Computed values

Cs3KH4O4 (P1); PBEsol; electron effective mass: 0.37 m_e